DFT results

* monoclinic ZrGeO4 in No. 14: WC (remark: doubtful: it includes the strain energy of another functional's geometry) E_f -2.54 eV per atom
* tetragonal Y4SiGeS2 in No. 119: optB88-vdW (remark: doubtful: it includes the strain energy of another functional's geometry) E_f -1.64 eV per atom
* Ti4Ir3 in P63/m: HSE06 (remark: doubtful: it includes the strain energy of another functional's geometry) E_f -0.85 eV per atom
* MgCdZnSe2S in C2: r2SCAN (remark: doubtful: it includes the strain energy of another functional's geometry) E_f -1.05 eV per atom